DFT results

PBEsol+U+D4 gives BaMgOS (space group P63mc) an electron effective mass of 0.30 electron masses.
DFT-PBEsol gives ordered Ga₂Se₀.₅S₀.₅Te₂ (space group P1, triclinic) an electron effective mass of 0.23 electron masses.
DFT (LDA) gives MgBePb2P4 (space group I-4) (remark: doubtful: the gap is so narrow that the bands may be inverted) an electron effective mass of 0.06 electron masses.
DFT-PBEsol predicts that ordered CsAuZnTe₀.₅Se₁.₅ (space group Cm, monoclinic) has an electron effective mass of 0.27 electron masses.
TM predicts that SrSn₂S₃ (space group P3̄m1, trigonal) has an electron effective mass of 0.23 electron masses.
DFT-PBEsol gives ordered Hg₀.₂Zn₀.₈Te (space group P3m1, trigonal) an electron effective mass of 0.05 electron masses.
WC gives ordered Ba₀.₅Ca₀.₅O (space group P6₃/mmc, hexagonal) an electron effective mass of 0.71 electron masses.
TASK gives Cs₂MgPbSe₂S₂ (space group C2, monoclinic) an electron effective mass of 2.27 electron masses.
LMBJ predicts that ordered Mg₀.₅Hg₀.₅S (space group R3m, rhombohedral) has an electron effective mass of 0.23 electron masses.
DFT (r2SCAN) predicts that ordered Cd₀.₇₅Zn₀.₂₅Te (space group R3m, rhombohedral) has an electron effective mass of 0.10 electron masses.
hybrid DFT (HSE06) gives Sn₃PtS₃Se₅ (space group P3m1, trigonal) an electron effective mass of 0.48 electron masses.
DFT (r2SCAN) predicts that Rb₂SrSnS₄ (space group I4̄2m, tetragonal) has an electron effective mass of 0.42 electron masses.
vdW-DF2 predicts that K₂MgGeSeS₃ (space group Cm, monoclinic) has an electron effective mass of 0.78 electron masses.
DFT-PBEsol gives Ba3Sr3As4P2 (space group P-62m) (remark: doubtful: the gap is so narrow that the bands may be inverted) an electron effective mass of 0.25 electron masses.
DFT-PBEsol gives TiSi₂C₃ (space group P3m1, trigonal) (remark: doubtful) an electron effective mass of 0.82 electron masses.
SCAN+rVV10 predicts that LaSi₂NbO₈ (space group I4̄, tetragonal) (remark: doubtful) has an electron effective mass of 4.23 electron masses.
DFT-PBEsol predicts that MgBeGe₂As₂P₂ (space group C2, monoclinic) has an electron effective mass of 0.20 electron masses.
MGGAC predicts that CaAsH (space group P2₁/m, monoclinic) has an electron effective mass of 0.42 electron masses.
DFT (r2SCAN) gives Sr₂Cu₂MgO₂Se₂ (space group I4/mmm, tetragonal) an electron effective mass of 0.23 electron masses.
HSE12+SOC predicts that Ba₂PdPtH₈ (space group C2/m, monoclinic) has an electron effective mass of 0.36 electron masses.
HISS predicts that CuHg2GaTe4 (space group Cm) has an electron effective mass of 0.08 electron masses.
N12 gives Cu2CdTiS4 (space group I-42m) an electron effective mass of 0.89 electron masses.
DFT-PBEsol gives BaAl₂ZrO₆ (space group P3̄m1, trigonal) an electron effective mass of 1.58 electron masses.
DFT (LDA) gives KN3 (space group R-3m) an electron effective mass of 1.10 electron masses.